- MgCd$_2$HgTe$_4$ [Pm], at 2 GPa: r²SCAN atomic volume 33.4 Å³ per atom
- Y$_2$Pt$_3$PdZn$_2$ [P3m1]: r²SCAN atomic volume 18.5 Å³ per atom
- delta-AuSn, +3% uniaxial strain along [1-100]: r²SCAN calculated E$_{gap}$ 0.00 eV [observed: unstrained AuSn (B8_1, P63/mmc): band gap = 0 eV (a metal, no gap)]
- ScTa$_5$ [Cmmm], on the lattice of ScMo5: r²SCAN near-Fermi-level density of states (DOS, window half-width ≈ 0.2 eV) 1.318 states/eV per atom, unscreened plasma energy averaged over polarisation directions 6.420 eV, ⟨ρλ⟩ (orientational average) 5.765 10⁻¹⁶ Ω m²
- RbAg$_2$RhF$_6$ [R$\bar{3}$]: rVV10 (remark: doubtful) harmonic average of the effective mass of holes over crystal directions 8.268 m_0
- ZrTaAlC [P$\bar{6}$m2]: revTPSS formation energy -0.69 eV atom⁻¹
- Mn$_2$GeSe$_4$ [Cmmm], on the lattice of Mn2SnSe4: HSE magnetic moment 0.00 μB per atom
- In3AlAsP3 [Pmm2]: r²SCAN cell length a 4.137 Å, b-axis lattice constant 8.248 Å, c 5.851 Å, density 4.486 g/cm^3, average nearest-neighbor distance 2.472 Å